Computed values

## Co₄MoV (C2/m, no. 12)
revPBE results
formation energy: 0.01 eV/atom

## HfS₂Se₂Sn, 2D sheet
PET-OMat-S (machine-learned potential) results
formation energy: -0.87 eV/atom

## BaAl2Te4 (I422)
PBE+D4 results
remark: doubtful: it includes the strain energy of another functional's geometry
formation energy: -0.85 eV/atom

## C₃Si₅ (Cm, no. 8)
PBE+D3(BJ) results
remark: doubtful: it includes the strain energy of another functional's geometry
formation energy: 0.30 eV/atom

## AsAu₄Bi₂PSr₄ (Imm2, no. 44)
DFT (PBEsol) results
formation energy: -0.78 eV/atom

## Cl₃I₃K₂Re (Fmm2, no. 42)
RPBE results
remark: doubtful: it includes the strain energy of another functional's geometry
formation energy: -1.10 eV/atom

## Sn4S5Te2Se (Pm)
PBE+D3(BJ) results
formation energy: -0.37 eV/atom

## AuGeK₃Si₃ (Pmn2₁, no. 31)
WC results
remark: doubtful: it includes the strain energy of another functional's geometry
formation energy: -0.18 eV/atom

## yttrium tritelluride (Cmcm, no. 63), 2D sheet, 1-layer-thick film
PET-OMat-S (machine-learned potential) results
remark: doubtful: it includes the strain energy of another functional's geometry
formation energy: -0.93 eV/atom

## TaMoN2 (P-3m1)
optB88-vdW results
remark: doubtful: it includes the strain energy of another functional's geometry
formation energy: -0.89 eV/atom

## Pt3Se4Te2 (P3m1)
DFT (r2SCAN) results
remark: doubtful: it includes the strain energy of another functional's geometry
formation energy: -0.40 eV/atom

## S₅Se₃Sn₂Zr₂ (Pm, no. 6)
DFT (LDA) results
remark: doubtful: it includes the strain energy of another functional's geometry
formation energy: -0.92 eV/atom

## strontium hexaboride (Pm3̄m, no. 221)
PBEsol+D3 results
remark: doubtful: it includes the strain energy of another functional's geometry
formation energy: -0.46 eV/atom
experiment: formation enthalpy -50.4 kcal/mol, or -0.312 eV/atom (298 K)

## Al₂InSb₃ (P3m1, no. 156)
DFT (r2SCAN) results
formation energy: -0.24 eV/atom

## BiSbSnTe₄ (R3̄m, no. 166)
optB86b-vdW results
remark: doubtful: it includes the strain energy of another functional's geometry
formation energy: -0.22 eV/atom

## MoS₄Se₂W₂ (Cm, no. 8), 2D sheet, 1-layer-thick film
PBE+D3(BJ) results
formation energy: -0.75 eV/atom

## Al₃As₃In₂P₂ (Cm, no. 8)
RPBE+D3 results
remark: doubtful: it includes the strain energy of another functional's geometry
formation energy: -0.42 eV/atom

## AgO (I41/a)
DFT (PBEsol) results
remark: doubtful
formation energy: -0.14 eV/atom
experiment: Ag2O2 (P21/c): formation enthalpy -5.8 kcal/mol (298 K)

## rutile vanadium dioxide (P4₂/mnm, no. 136)
RPBE results
remark: doubtful: it includes the strain energy of another functional's geometry
formation energy: -2.19 eV/atom
experiment: formation enthalpy -713 kJ/mol, or -2.46 eV/atom (tetragonal)

## W2CoNi (Pmmm)
AM05 results
remark: doubtful: it includes the strain energy of another functional's geometry
formation energy: 0.01 eV/atom

## O₄Sn₃Zn (Pmm2, no. 25)
LAK results
remark: doubtful: it includes the strain energy of another functional's geometry
formation energy: -1.40 eV/atom

## C₂Ge₃Si₇ (Cm, no. 8)
PBEsol+D3(BJ) results
remark: doubtful: it includes the strain energy of another functional's geometry
formation energy: 0.21 eV/atom

## As₄S₅Se (Cm, no. 8)
PBE+D3(BJ) results
formation energy: -0.19 eV/atom

## VMoN2 (P3m1)
DFT (PBEsol) results
formation energy: -0.99 eV/atom